Simulation summary

* trigonal Cd2SSe (11-20) surface [No. 156], 6.3 Å thin film: PBEsol surface energy 0.36 J/m²
* V3Rh2Pt [P4/mmm], (110) surface, 3.8 Å film: HSEsol (remark: doubtful: it includes the strain energy of another functional's geometry) surface energy 2.93 J/m²
* AlSiO3 [P-31m], (10-10) surface, 16.4 Å film: PBEsol surface energy 1.47 J/m²
* ScAgSe2 [P212121], (001) surface, 19.6 Å film: PET-OMat-S+D3(BJ) (machine-learned potential) surface energy 0.71 J/m²
* monoclinic Ba3IrO6 (010) surface [No. 12], 12.0 Å thin film: r2SCAN (remark: not the ground state) surface energy 0.77 J/m²
* tetragonal CaPdAgSi2 (100) surface [No. 119], 10.5 Å thin film: rMS-RPBEl (remark: doubtful: it includes the strain energy of another functional's geometry) surface energy 1.06 J/m²
* cubic PtGeTe (001) surface [No. 198], 12.5 Å thin film: r2SCAN surface energy 0.84 J/m²
* orthorhombic InAl4As3Sb2 (010) surface [No. 44], 6.3 Å thin film: r2SCAN surface energy 0.74 J/m²
* tetragonal Ag2Cu3 (001) surface [No. 139], 8.7 Å thin film: r²SCAN+SOC (remark: doubtful: it includes the strain energy of another functional's geometry) surface energy 0.99 J/m²
* triclinic Lu4Hf3O12 (110) surface [No. 2], 7.8 Å thin film: HSE06 surface energy 1.25 J/m²
* monoclinic La2NiAgZn (001) surface [No. 11], 13.8 Å thin film: r2SCAN surface energy 0.74 J/m²
* TiV3 [Cmcm], (001) surface, 10.5 Å film: MEAM (force field) surface energy 2.54 J/m²
* orthorhombic Ti6TaCo5 (001) surface [No. 71], 6.3 Å thin film: PBEsol surface energy 2.20 J/m²
* orthorhombic TaPd2 (010) surface [No. 71], 3.8 Å thin film: r2SCAN surface energy 2.51 J/m²
* tetragonal Fe4CoPdNi2 (100) surface [No. 107], 3.6 Å thin film: r2SCAN surface energy 2.25 J/m²
* monoclinic CoRuP2 (001) surface [No. 11], 17.3 Å thin film: optPBE-vdW (remark: doubtful: it includes the strain energy of another functional's geometry) surface energy 1.64 J/m²